Simulation summary

1. akimotoite (magnesium metasilicate) (space group R-3, no. 148), -2% [0001] uniaxial strain: DFT-PBEsol strain energy E<sub>s</sub> 3.664 meV per atom, stress along the uniaxial loading direction (positive for tension) -6.722 GPa
2. cubic strontium titanate (space group Pm-3m, no. 221), +2.25% [111] uniaxial strain: rigid-ion Morse (force field) strain energy E<sub>s</sub> 5.613 meV per atom, stress along the uniaxial loading direction (positive for tension) 6.587 GPa
3. cubic cuprous oxide (space group Pn-3m, no. 224), biaxially strained by +1.6% in the (001) plane: DFT-PBEsol strain energy E<sub>s</sub> 0.667 meV per atom, mean in-plane normal stress in the tension-positive convention 0.652 GPa
4. trigonal HfAl<sub>2</sub>CdO<sub>6</sub> (space group P-3m1, no. 164), biaxially strained by -1.5% in the (0001) plane: DFT-PBEsol strain energy E<sub>s</sub> 3.545 meV per atom, mean in-plane normal stress in the tension-positive convention -3.396 GPa
5. Pb2NbZrO6 (space group P4/mmm), +2% biaxial strain in the (001) plane: CHGNet 0.3.0 (machine-learned potential) strain energy E<sub>s</sub> 10.68 meV per atom, mean in-plane normal stress in the tension-positive convention 5.430 GPa
6. rhombohedral bismuth sulfide (space group R-3m, no. 166), biaxially strained by -0.75% in the (0001) plane: PET-MAD-S 1.6+D3(BJ) (machine-learned potential) strain energy E<sub>s</sub> 0.865 meV per atom, mean in-plane normal stress in the tension-positive convention -0.705 GPa
7. tetragonal ordered Sr<sub>0.5</sub>Ba<sub>0.5</sub>HfO<sub>3</sub> (space group P4/mmm, no. 123), under biaxial strain of +1.6% in the (110) plane, other dimensions fixed: CHGNet 0.3.0 (machine-learned potential) strain energy E<sub>s</sub> 8.157 meV per atom, mean in-plane normal stress in the tension-positive convention 5.382 GPa
8. orthorhombic ordered NiSi<sub>0.5</sub>Ge<sub>0.5</sub> (space group Pmc2<sub>1</sub>, no. 26), -2.25% [010] uniaxial strain, lateral dimensions fixed: MACE-MPA-0 (machine-learned potential) strain energy E<sub>s</sub> 4.168 meV per atom, stress along the uniaxial loading direction (positive for tension) -4.684 GPa